First-principles data

Compound & Space group & Case & Functional & d ln ρ$_e$-ph/dT at T = 300 K (r2SCAN, SOC-corrected where applicable) [% per K] \\
\hline
tetragonal Ta$_2$W$_3$Sb$_2$ & I4/mmm, tetragonal & spin-orbit: if heavy & Ziman's formula (on r²SCAN's electron-phonon coupling, with PBEsol's spin-orbit correction) & 0.351 \\
ScHf2B2N2 & P63/mmc & spin-orbit: if heavy & Ziman's formula (on r²SCAN's electron-phonon coupling, with PBEsol's spin-orbit correction) & 0.457 \\
rhombohedral Ca$_2$LuCu$_2$Si$_2$S & R$\bar{3}$m, rhombohedral & spin-orbit: if heavy & Ziman's formula (on r²SCAN's electron-phonon coupling, with PBEsol's spin-orbit correction) & 0.384 \\
monoclinic Ni$_2$PdSn$_4$ & C2/m, monoclinic & spin-orbit: if heavy & Ziman's formula (on r²SCAN's electron-phonon coupling, with PBEsol's spin-orbit correction) & 0.353 \\
trigonal Sc$_3$P$_2$Te & P$\bar{3}$m1, trigonal & spin-orbit: if heavy & Ziman's formula (on r²SCAN's electron-phonon coupling, with PBEsol's spin-orbit correction) & 0.398 \\
tetragonal Mg$_4$Ta$_3$Au$_5$ & P4/mmm, tetragonal & spin-orbit: if heavy & Ziman's formula (on r²SCAN's electron-phonon coupling, with PBEsol's spin-orbit correction) & 0.345 \\
tetragonal V$_3$WRe & I4mm, tetragonal & spin-orbit: if heavy & Ziman's formula (on r²SCAN's electron-phonon coupling, with PBEsol's spin-orbit correction) & 0.397 \\
Ti2PTe2 & R-3m & spin-orbit: if heavy & Ziman's formula (on r²SCAN's electron-phonon coupling, with PBEsol's spin-orbit correction) & 0.379 \\
hexagonal HfAu$_2$ & P6$_2$22, hexagonal & spin-orbit: if heavy & Ziman's formula (on r²SCAN's electron-phonon coupling, with PBEsol's spin-orbit correction) & 0.345 \\
cubic Li$_3$Pt$_4$Ge & Im$\bar{3}$m, cubic & spin-orbit: if heavy & Ziman's formula (on r²SCAN's electron-phonon coupling, with PBEsol's spin-orbit correction) & 0.361 \\
NbW4Ge2Si8 & I4/mmm & spin-orbit: if heavy & Ziman's formula (on r²SCAN's electron-phonon coupling, with PBEsol's spin-orbit correction) & 0.396 \\
Zr2Pd3Hg & P4mm & - & Ziman's formula (on r²SCAN's electron-phonon coupling, with PBEsol's spin-orbit correction) & 0.351 \\
Ac2MgIn & Fm-3m & spin-orbit: if heavy & Ziman's formula (on r²SCAN's electron-phonon coupling, with PBEsol's spin-orbit correction) & 0.342 \\
monoclinic Lu$_4$SiAsSe$_2$ & P2/m, monoclinic & spin-orbit: if heavy & Ziman's formula (on r²SCAN's electron-phonon coupling, with PBEsol's spin-orbit correction) & 0.360 \\
Bi2AlRh3 & P63/mcm, #193 & spin-orbit: if heavy & Ziman's formula (on r²SCAN's electron-phonon coupling, with PBEsol's spin-orbit correction) & 0.347 \\
monoclinic Pd$_2$Au$_3$ & C2/m, monoclinic & spin-orbit: if heavy & Ziman's formula (on r²SCAN's electron-phonon coupling, with PBEsol's spin-orbit correction) & 0.349 \\
ScZr3Os4 & Im-3m & spin-orbit: if heavy & Ziman's formula (on r²SCAN's electron-phonon coupling, with PBEsol's spin-orbit correction) & 0.367 \\
NbSiTe & P4/nmm & spin-orbit: if heavy & Ziman's formula (on r²SCAN's electron-phonon coupling, with PBEsol's spin-orbit correction) & 0.374 \\
orthorhombic Hf$_3$InN & Cmcm, orthorhombic & spin-orbit: if heavy & Ziman's formula (on r²SCAN's electron-phonon coupling, with PBEsol's spin-orbit correction) & 0.370 \\
tetragonal HfSiTe & P4/nmm, tetragonal & spin-orbit: if heavy & Ziman's formula (on r²SCAN's electron-phonon coupling, with PBEsol's spin-orbit correction) & 0.396 \\
orthorhombic Ta$_3$GaAl & Cmmm, orthorhombic & spin-orbit: if heavy & Ziman's formula (on r²SCAN's electron-phonon coupling, with PBEsol's spin-orbit correction) & 0.362 \\
cubic PtAlGe & F$\bar{4}$3m, cubic & spin-orbit: if heavy & Ziman's formula (on r²SCAN's electron-phonon coupling, with PBEsol's spin-orbit correction) & 0.363 \\
orthorhombic Hf$_2$TiN & Immm, orthorhombic & - & Ziman's formula (on r²SCAN's electron-phonon coupling, with PBEsol's spin-orbit correction) & 0.387 \\
tetragonal MgIr$_8$Al$_7$ & P4/mmm, tetragonal & - & Ziman's formula (on r²SCAN's electron-phonon coupling, with PBEsol's spin-orbit correction) & 0.404 \\